Formula; Space group; System; Method; Change in volume [%]
MgAl2SnO6; P-3m1; at 1.5 GPa; HSE06+D3; -2.555
Ru5CoNi2; I4/mmm; at 8 GPa; r2SCAN; -2.645
B8 beryllium selenide; -; at 4 GPa; HSE06; -3.782
Mg2Pb2SnSe5; I4/mmm; at 8 GPa; r2SCAN; -11.52
zinc silicate; I-42d; at 2.5 GPa; HSE06; -1.505
Fe7Pt2Co5; P4/mmm; at 12 GPa; PBEsol; -4.788
C8H6BrN3O2; P-1; at 1 GPa; r2SCAN+D3(BJ); -6.115
TiNiGe; P-62m; at 20 GPa; r2SCAN; -9.043